Simulation summary

Task: estimate the r2SCAN+rVV10, against HSE06's band edges result for interstitial O in Bi4Te3Se3 (space group R3m).
Answer: acceptor ionization energy 0.38 eV and deepest defect transition level, from the nearer of the VBM and CBM 0.26 eV

Q: What does a hydrogen-like model (on r2SCAN+rVV10's band mass) give for P on the Te site in Be1 Hg2 Te3 (space group Cmc21, no. 36) (remark: a hydrogen-like estimate)?
A: The acceptor ionization energy is 0.02 eV and the deepest defect transition level, from the nearer of the VBM and CBM is 0.02 eV.

Q: What does r2SCAN, against HSE06's band edges give for Sc on the Ti site in tetragonal barium titanate?
A: The acceptor ionization energy is 0.31 eV and the deepest defect transition level, from the nearer of the VBM and CBM is 0.31 eV.

Q: What does r2SCAN, against HSE06's band edges give for vanadium on the Si site in Cu2 S1 Si1 Te3 Zn1 (space group Cm, no. 8)?
A: The acceptor ionization energy is 0.55 eV, the deepest defect transition level, from the nearer of the VBM and CBM is 0.55 eV, the defect emission peak energy is 0.47 eV and the classical energy barrier to non-radiative capture at the defect is 0.65 eV.

Task: estimate the r2SCAN, against HSE06's band edges result for As on the Mo site in orthorhombic aluminum molybdate.
Answer: acceptor ionization energy 2.12 eV and deepest defect transition level, from the nearer of the VBM and CBM 2.12 eV

Q: What does r2SCAN+rVV10, against HSE06's band edges give for Ag on the Cd site in Cd2 Hg1 S3 (space group Cc, no. 9)?
A: The acceptor ionization energy is 0.60 eV and the deepest defect transition level, from the nearer of the VBM and CBM is 0.60 eV.

Task: estimate the r2SCAN, against HSE06's band edges result for Ca on Sc's site in B-type Sc2O3 (space group C2/m).
Answer: acceptor ionization energy 0.87 eV and deepest defect transition level, from the nearer of the VBM and CBM 0.87 eV

Task: estimate the r2SCAN, against HSE06's band edges result for Fe on Ir's site in Y3IrO6 (space group R-3).
Answer: acceptor ionization energy 1.75 eV and deepest defect transition level, from the nearer of the VBM and CBM 1.75 eV